DFT results

rev-vdW-DF2//r2SCAN+rVV10 gives the ligand transfer O* + MoF6 → O-MoF5* + F*, which hands F to a top Zn atom (originally bonded to 3 O) on clean wurtzite ZnO(101̄0) surface (1.34 nm² cell) (remark: not checked against measurements) an adsorption energy before reaction (negative if bound) of -1.76 eV and a reaction energy from the separated reactants to the product of -1.63 eV. ωB97M-V//ωB97X-D3(BJ) gives gaseous FeCpH(CO) (name: carbonyl(cyclopentadienyl)hydridoiron) a cation relaxation energy (E_rearranged − E_neutral geometry) of -1.04 eV and an E(anion, optimized) − E(anion, neutral geometry) of -0.14 eV. binary-encounter-Bethe (BEB) theory on Hartree-Fock orbitals with an ωB97M-V threshold gives gaseous ZrO(OH)2 (name: dihydroxooxozirconium) (remark: not checked against measurements; Hartree-Fock's electronic state may differ from DFT's) a maximum total electron ionization cross section σ_max of 9.38 Å² and a peak position of the electron-impact ionization cross section of 90 eV. transition-state theory on r2SCAN+rVV10 gives the reaction RuCp2 → C10H9Ru* + H* (by C-H scission; RuCp2 = bis(cyclopentadienyl)ruthenium) at a full inhibitor layer of ethanol (bound by EtOH → C2H5O* + ½ H2; 4.7 per nm²), less one molecule per cell, on bare copper(111) (1.48 nm² cell, gas at 10 Pa) (remark: not checked against measurements; an unconfirmed saddle; the inhibitors move aside, over an unknown barrier; with estimated vibrations) an activation energy for reaction out of the adsorbed state from the Arrhenius equation at 250 °C of 1.50 eV, a log10(ν / s⁻¹) of the reaction out of the adsorbed state at 250 °C of 12.7, a log10 k_fwd (k_fwd in s⁻¹, adsorbed reactant) at 250 °C of -1.8, a decadic logarithm of the reverse reaction rate constant, k in s⁻¹, at 250 °C of 3.0 and a log10 of the reactive uptake coefficient at 250 °C of -12.2. r²SCAN predicts that a Ga atom (bonded to 5 O; 2.98 Å from the defect) at interstitial H (charge -1; as a hydroxyl; nearest metals Zn at 2.3 Å, Ga at 2.4 Å, Zn at 2.9 Å, In at 2.9 Å and Ga at 3.0 Å) in amorphous In-Ga-Zn oxide (In:Ga:Zn = 1:2:1) (remark: not checked against measurements; a learned potential made the glass; metals trap two of the electrons, and in HSE06 such forms are almost never as stable as charge +1; includes a lasting rearrangement of the glass; without the cell's charged background, about 0.2 eV higher per unit of positive charge; with the core hole its sign may differ) has a Ga 1s binding energy shift without final-state effects, relative to the Ga average in the defect-free film of -0.14 eV and an initial-state Ga 1s core-level binding energy shift relative to the same atom in the defect-free structure of -0.20 eV. LDA predicts that Pca21 Al:HfO₂ (12.5% Al on the cation sublattice, 3.12% compensating V_O on the O sublattice, dopants filling adjacent (001) cation planes in sequence) (stress-free, Hf28Al4O62 cell) (remark: not checked against measurements) has an a lattice parameter of 5.158 Å, a unit-cell parameter b of 4.953 Å and a unit-cell edge c of 4.970 Å. r2SCAN ΔSCF on r2SCAN+rVV10 geometries predicts that a surface Co atom (bonded to 9 Co, and to 2 C of the adsorbate; 0.1 Å above the adsorbate-free surface's top heavy atom) beside the adsorbed product of the step aniline → NHPh* + H* (aniline dissociates at a bond to H) on clean (0001) surface of cobalt (coverage 1.19 per nm²) (remark: its lab check passed, but had no case like this; the product may have lower forms; about the mean of a spin-split line) has a Co 2p3/2 core-level shift with respect to the substrate line of -0.04 eV, a ΔBE_initial(Co 2p3/2) vs. substrate peak of -0.10 eV and a final-state term of ΔEB(Co 2p3/2) relative to the substrate peak of 0.06 eV. LAK + Boltzmann transport with a constant mean free path predicts that hexagonal Ni₂Si (r2SCAN structure) (remark: the same calculation in r2SCAN missed its lab check; the lattice has imaginary phonons at 295 K in one or more functionals) has a 295 K ordinary Hall coeff. (low field, B along a, − for electrons, + for holes) of 0.510 ×10⁻¹⁰ m³/C, a low-field ordinary Hall coeff. (295 K, B ∥ c, n-type negative) of 1.23 ×10⁻¹⁰ m³/C and an orientation-averaged normal Hall coefficient at 295 K (low field, negative for n-type conduction) of 0.751 ×10⁻¹⁰ m³/C. r²SCAN predicts that the W2N (fcc metal with ordered N in half of its octahedral holes)(001) / bcc Mo(110) junction (listed from the bottom up, matched at 3:8 surface cells, strained by up to 2%, each crystal's close-packed rows turned from the last one's by 8°) (remark: an idealized interface; a lower structure may exist) has a net areal charge density σ_Bader of the lower W₂N of -1.1 e/nm² and a top Mo net Bader charge per unit interface area of 1.1 e/nm². TASK predicts that an O vacancy near the interface of orthorhombic Hf0.5Zr0.5O2(100) on amorphous SiO2 (2.1 Å into the amorphous SiO2 from interface 2, at a site bonded to 2 Si) (remark: one site in one model; shallow levels aren't counted) has a stable charge state with the Fermi level at the VBM of orthorhombic Hf₀.₅Zr₀.₅O₂ of 2 e and a favored charge state at EF = EC of orthorhombic Hf₀.₅Zr₀.₅O₂ of 0.00 e. r2SCAN+rVV10//rev-vdW-DF2 gives cyclo[CH2CH2CH2CH2CH2CH2CHCH] adsorbed on Rh(111) (remark: the same calculation in rev-vdW-DF2 missed its lab check on binding energies; the slab's lower magnetic state isn't used) a harmonic Gibbs free energy of adsorption at 10 Pa and 200 °C of -0.71 eV, a harmonic Gibbs free energy of adsorption at 10 Pa and 300 °C of -0.43 eV and a harmonic Gibbs free energy of adsorption at 10 Pa and 400 °C of -0.15 eV. r2SCAN+rVV10 gives single Ti atom on freestanding 1H-MoTe₂ monolayer with an Te divacancy formed by removing the top and bottom Te atoms of one column (where it lands) a Bader charge of Ti of 1.06 e, a Hirshfeld moment on Ti of 0.00 μ_B, a total magnetisation of 0 μ_B and a nearest-neighbor Ti–Mo distance of 2.51 Å. DD-RSH-CAM predicts that a vanadium-for-magnesium substitution in MgO (Fm3̄m) (remark: less sure for a partly filled d or f shell; the host's gap may be too wide; this method missed its lab check) has a (3+/2+) CTL above the VBM of 0.88 eV, a (3+/2+) CTL below the CBM of 7.65 eV, a (2+/1+) CTL above the VBM of 2.48 eV, a (2+/1+) CTL below the CBM of 6.05 eV, a (1+/0) CTL above the VBM of 4.93 eV and a (1+/0) CTL below the CBM of 3.59 eV. transition-state theory on HSE06-D3(BJ)//r2SCAN+rVV10 predicts that the reaction Ru(tmm)(CO)3 → Ru(tmm)(CO)2* + CO (Ru(tmm)(CO)3 = tricarbonyl(trimethylenemethane)ruthenium) at a full inhibitor layer of acetylacetone (enol) (bound by Hacac + OH* → C5H7O2* + H2O; 3.0 per nm²) on hydroxylated m-ZrO₂(1̄11), bridging OH coverage 4.5 nm⁻² (1.33 nm² cell, gas at 10 Pa) (remark: not checked against measurements; from a constrained structure, not a true saddle; the final products' energy is unknown; with estimated vibrations) has a log10 of the site-normalised net rate (s⁻¹) at 150 °C, parallel reactions not considered of -45.7, a log10 of the site-normalised net rate (s⁻¹) at 250 °C, parallel reactions not considered of -37.1 and a log10 of the site-normalised net rate (s⁻¹) at 350 °C, parallel reactions not considered of -31.2. r²SCAN gives vacancy-compensated Co-doped Pca2₁ Hf₀.₅Zr₀.₅O₂, Co on 9.38% of cation sites and vacancies on 4.69% of O sites (stress-free, one quasi-random Zr15Hf14Co3O61 cell, single domain, axis 1 the long one and 3 along the polarization as counted from fluorite) (remark: not checked against measurements) an elastic stiffness coefficient c44 (Voigt notation) of 64 GPa, an elastic stiffness coefficient c55 (Voigt notation) of 60 GPa and an elastic stiffness coefficient c66 (Voigt notation) of 88 GPa. RPBE predicts that AuAl₂ (Fm3̄m) (fluorite-type structure, in tension along [110], other stresses relaxed) has a true stress at 15% elongation of 11.9 GPa, a true stress at 17.5% elongation of 12.1 GPa, a true stress at 20% elongation of 12.1 GPa, a true stress at 22.5% elongation of 12.0 GPa and a true stress at 25% elongation of 11.8 GPa.